Task: estimate the HSE12s result for a (101)-oriented surface of Ge3Nb4Ti (#140) (11.2 Å thick film).
Answer: D(E) averaged from about 0.2 eV below to about 0.2 eV above EF 0.443 states/eV per atom